DFT results

Crystal	Symmetry	Functional	Formation energy [eV atom⁻¹]
tetragonal ZrAuZn	#107	DFT-LDA	-0.41